Simulation summary

Pb/1T-PtS2 monolayer with one upper-face S monovacancy (one Pb atom, no substrate), where it lands from above by r²SCAN+rVV10 -> net Bader charge of Pb 0.84 e, Hirshfeld atomic spin moment, Pb 0.15 μB, total spin magnetic moment 2 μB, shortest Pb-Pt distance 2.85 Å
Pb/1T-PtSe2 monolayer with one upper-face Se monovacancy (one Pb atom, no substrate), where it lands from above by r²SCAN+rVV10 -> net Bader charge of Pb 0.78 e, Hirshfeld atomic spin moment, Pb 0.14 μB, total spin magnetic moment 2 μB, shortest Pb-Pt distance 2.83 Å